First-principles data

HSE06 on r2SCAN geometries gives an O atom (bonded to 2 In and 1 Ga; 2.80 Å from the defect) at an O vacancy (charge 0; the missing O was bonded to 3 In and 1 Ga; nearest metals In at 1.5 Å, Ga at 1.8 Å, In at 2.6 Å, In at 2.7 Å and Ga at 3.2 Å) in reduced-density amorphous InGaZnO4 (ρ = 5.53 g cm⁻³) (remark: such values missed their lab check; a learned potential made the glass; includes a lasting rearrangement of the glass) a ¹⁷O QCC (C_Q) of 6.81 MHz. HSE06-D3(BJ)//r2SCAN+rVV10 predicts that the etch step *ZrF5 + *O + HF(g) + HF(g) → *ZrF5-F + *O-H + HF(g) (HF splitting its H-F bond over ZrF5 and O, with a second HF as the proton's relay) on fluorinated monoclinic ZrO2(-111), with 18.0 F per nm² (1.33 nm² surface cell) (remark: other bonds change too; the saddle covers only a later part of the step; the surface is metastable, as it has a lower form) has a calculated thin-slab energy gap at the reaction saddle point, taking surface states into account of 5.68 eV. DFT-PBEsol gives migration of the lithium interstitial in alpha-quartz germanium dioxide in P3_121, trigonal (path: the lowest for long-range travel along one line, charge +1) (remark: not checked against measurements) an E_mig of 0.19 eV, an activation volume for migration (positive when the barrier increases with pressure) of 0.8 Å3, a slope of migration energy vs. tensile biaxial strain in the (001) plane of -8 meV/%, a smallest signed change in migration barrier per unit tensile strain over all orientations, uniaxial stress along [100] of -12 meV/% and a maximum strain derivative of the migration barrier over orientations, uniaxial stress along [100] (tensile strain positive) of 17 meV/%. LAK on r2SCAN geometries gives an O atom (bonded to 1 Ga and 2 Zn at 1.80 to 1.95 Å) in amorphous 1:1:2 indium-gallium-zinc oxide (no defects, quench #2) (remark: such values missed their lab check; a learned potential made the glass) a ¹⁷O QCC (C_Q) of 3.95 MHz. DFT (r2SCAN) gives an iridium-on-indium substitution (IrIn) in cubic indium oxide (most stable geometry for each charge state) (remark: not checked against measurements) a relaxation volume in charge state +1 with the Fermi level at the valence band maximum of -5.0 Å3 and an Ω_rel for q = +1 with E_F at the conduction-band minimum of 0.4 Å3. RPBE ΔSCF on r2SCAN+rVV10 geometries predicts that a surface Ru atom (bonded to 6 Al and 4 Ru, and to 2 C of the adsorbate; 0.2 Å above the adsorbate-free surface's top heavy atom) beside reacted tricarbonyl(2,3-dimethylbutadiene)ruthenium (split into C8H10O2Ru (on Al and Ru) and CO (on Ru)) on pristine RuAl(110) (surface coverage 1.00 nm⁻²) (remark: its lab check passed, but had no case like this; its calibration, in a metal, may not carry over; other products may be lower) has a Ru 3d5/2 binding energy (referenced to the Fermi level, calibrated to one measured line) of 279.39 eV. rev-vdW-DF2 gives Al(CH3CH(CH2)CH3)(hfac) adsorbed on Al-terminated θ-CuAl2(001) (hfac: hexafluoroacetylacetonate) a longest O–C bond in the adsorbed species of 1.47 Å and a longest C–F bond in the adsorbed species of 1.36 Å. PBEsol on HSE06 geometries gives interstitial C (charge 0; 1.0 Å into the amorphous SiO2 from the interface at the Si face (0001) of 4H-SiC; nearest its centre are C at 0.0 Å, H at 1.1 Å and O at 1.5 Å) in a stack of SiO2 on the {0001} faces of 4H-SiC (remark: atoms' shifts narrowly missed their lab check; one small model of the interface; a bond of the stack has broken) a defect-induced initial-state O 1s core-level shift for one atom 1.5 Å from the defect center of 0.01 eV, a defect-induced initial-state Si 2p core-level shift for one atom 1.8 Å from the defect center of -0.66 eV, a defect-induced initial-state Si 2p core-level shift for one atom 2.0 Å from the defect center of 0.57 eV, a defect-induced initial-state Si 2p core-level shift for one atom 2.6 Å from the defect center of -0.46 eV, a defect-induced initial-state C 1s core-level shift for one atom 2.7 Å from the defect center of -0.24 eV and a defect-induced initial-state O 1s core-level shift for one atom 2.7 Å from the defect center of -0.15 eV. DFT (r2SCAN) predicts that gallium nitride in P6_3mc, hexagonal (wurtzite, (10-10)[0001] shear, all other stress components relaxed) has a strain normal to the shear plane at 21% shear strain of -1.9 %, a strain normal to the shear plane at 24.5% shear strain of -2.5 %, a strain normal to the shear plane at 28% shear strain of -3.2 % and a strain normal to the shear plane at 31.5% shear strain of -3.8 %. DFT (r2SCAN) predicts that an O atom (bonded to 2 Ga and 1 Zn; 3.36 Å from the defect) at an O vacancy holding one H (charge -1; as H on metal; the missing O was bonded to 3 Ga; nearest metals Ga at 1.8 Å, Ga at 2.0 Å, Ga at 2.3 Å, In at 2.8 Å and Ga at 2.9 Å) in amorphous 1:4:1 indium-gallium-zinc oxide (remark: such values missed their lab check; a learned potential made the glass; metals trap two of the electrons, and in HSE06 such forms are almost never as stable as charge +1; includes a lasting rearrangement of the glass) has a ¹⁷O QCC (C_Q) of 4.39 MHz and a η_Q of 0.86. PBE0-D3(BJ) predicts that gaseous CH3C(CH3)NC(CH3)O has a C-H internuclear distance of 1.09 Å, a shortest C-C interatomic distance of 1.490 Å, a longest C–C bond distance of 1.50 Å, a shortest C-N distance of 1.270 Å, a longest bonded C-N distance of 1.39 Å and a C-O internuclear distance of 1.21 Å. r2SCAN+rVV10 gives HO2 adsorbed on bare Cu(111) (coverage 1.14 per nm², reacted: split into OH (on Cu) and O (on Cu), 1 O-O bond opened) (remark: this method missed its lab check; other products may be lower) an energy change on reactive adsorption of the gas-phase molecule (negative if exothermic) of -4.71 eV. hybrid DFT (HSE06) gives the boron-boron pair (BSi–BSi) in 4H-silicon carbide (most stable geometry for each charge state) (remark: not checked against measurements) a hydrostatic strain-induced shift in formation energy for charge state q = 0 at ΔV/V = -1.5% of -218 meV, a hydrostatic strain-induced shift in formation energy for charge state q = 0 at ΔV/V = +1.5% of 206 meV, a formation enthalpy change of the defect in charge state 0 with -2% equibiaxial strain in the (001) plane of -584 meV, a formation enthalpy change of the defect in charge state 0 with +2% equibiaxial strain in the (001) plane of 432 meV, a change in defect formation energy at -1% strain under uniaxial stress along [100] for charge state 0, most favorable orientation of -141 meV and a change in defect formation energy at +1% strain under uniaxial stress along [100] for charge state 0, most favorable orientation of 27 meV. PBE0-D3(BJ)//ωB97X-D3(BJ) gives the gas-phase dissociative electron attachment e⁻ + GaBr3(OMe2) → GaBr2(OMe2) + Br⁻ (remark: not checked against measurements) a 0 K thermochemical threshold energy of 0.46 eV. r2SCAN+rVV10//rev-vdW-DF2 gives the elementary step CH2CHCHCH2* + * → CH2CHCHCH* + H* on C54-TiSi2(111) with Si termination (remark: the same calculation in rev-vdW-DF2 missed its lab check) an E_TS − E_IS, with the adsorbed reactant as initial state of 1.07 eV and a transition-state energy referenced to the vapor-phase reactant of -0.28 eV. DD-r2SCAN gives a nitrogen interstitial defect (N_i) in beta-gallium oxide (most stable geometry for each charge state) (remark: not checked against measurements) a relaxation volume in charge state +1 with the Fermi level at the valence band maximum of 11.1 Å3 and an Ω_rel for q = +1 with E_F at the conduction-band minimum of 18.3 Å3.